PBE gives SrZrIn6 (space group P4/mmm, tetragonal) an elastic constant C33 of 75.93 GPa, an elastic constant C44 of 27.49 GPa and a Poisson's ratio (Hill average) of 0.285.

PBEsol predicts that Hf2TiC3 (space group I4/mmm, tetragonal) has an elastic constant C33 of 540.9 GPa, an elastic constant C44 of 166.8 GPa, a Poisson's ratio (Hill average) of 0.203, a longitudinal speed of sound in a polycrystal of 6.844 km/s, a transverse speed of sound in a polycrystal of 4.180 km/s and an elastic Debye temperature of 608.5 K.

LDA gives PtPdNi2Si2 (space group P3m1, trigonal) an elastic constant C33 of 149.6 GPa, an elastic constant C44 of 57.64 GPa, a Poisson's ratio (Hill average) of 0.364, a longitudinal speed of sound in a polycrystal of 4.843 km/s, a transverse speed of sound in a polycrystal of 2.237 km/s and an elastic Debye temperature of 320.9 K.

PW91 gives In4GaTe5 (space group R-3m, rhombohedral) an elastic constant C33 of 56.47 GPa and an elastic constant C44 of 18.01 GPa.

PBEsol gives Cd5S2Se2Te (space group I-4m2, tetragonal) an elastic constant C33 of 62.75 GPa, an elastic constant C44 of 21.94 GPa, a Poisson's ratio (Hill average) of 0.365, a longitudinal speed of sound in a polycrystal of 3.684 km/s, a transverse speed of sound in a polycrystal of 1.698 km/s and an elastic Debye temperature of 187.6 K.

PBE gives Al4Ni3Ag (space group R-3m, rhombohedral) an elastic constant C33 of 294.3 GPa, an elastic constant C44 of 57.27 GPa, a highest zone-centre vibration of the computed cell of 392.4 cm⁻¹, an energy of mixing from AlAg and AlNi in the R-3m structure of 58.59 meV/atom, a Poisson's ratio (Hill average) of 0.298 and a longitudinal speed of sound in a polycrystal of 5.940 km/s.

PBEsol predicts that Ta2Nb2C3 (space group R3m) has an elastic constant C33 of 513.0 GPa and an elastic constant C44 of 122.5 GPa.

PBE+D3(BJ) predicts that BiSbTeSe2 (space group R3m, rhombohedral) has an elastic constant C33 of 48.95 GPa, an elastic constant C44 of 30.91 GPa, a highest zone-centre vibration of the computed cell of 182.1 cm⁻¹, an energy of mixing from BiSbTe3 and BiSbSe3 in the R3m structure of -19.41 meV/atom and a Poisson's ratio (Hill average) of 0.243.

PBEsol+D3(BJ) gives LaAgF4 (space group R-3m, rhombohedral) an elastic constant C33 of 71.28 GPa, an elastic constant C44 of 16.22 GPa, a Poisson's ratio (Hill average) of 0.353, a longitudinal speed of sound in a polycrystal of 4.223 km/s, a transverse speed of sound in a polycrystal of 2.012 km/s and an elastic Debye temperature of 269.6 K.

PBEsol gives BVS4 (space group I-4, tetragonal) an elastic constant C33 of 66.75 GPa, an elastic constant C44 of 9.06 GPa, a Poisson's ratio (Hill average) of 0.291, a longitudinal speed of sound in a polycrystal of 3.787 km/s, a transverse speed of sound in a polycrystal of 2.057 km/s and an elastic Debye temperature of 254.7 K.

PBE predicts that WCu5 (space group P6322, hexagonal) has an elastic constant C33 of 265.9 GPa, an elastic constant C44 of 30.01 GPa, a Poisson's ratio (Hill average) of 0.373, a longitudinal speed of sound in a polycrystal of 4.591 km/s, a transverse speed of sound in a polycrystal of 2.064 km/s and an elastic Debye temperature of 296.4 K.

PBE predicts that Cd4Hg2S3Se3 (space group P3m1, trigonal) has an elastic constant C33 of 78.19 GPa, an elastic constant C44 of 13.08 GPa and a Poisson's ratio (Hill average) of 0.357.